Crystal  Case  Functional  Remark  Energy of the +2/0 transition level relative to the valence-band edge of In₀.₅Ga₀.₅As [eV]
regular As-As bond with added 2 H near the interface of Al2O3 on As-terminated In0.5Ga0.5As(001)  1.2 Å into the In0.5Ga0.5As from interface 1, the upper As-terminated (001) face of In0.5Ga0.5As against Al2O3  HSE06  one site in one model; includes a wider rearrangement of the stack; this method missed its lab check  0.38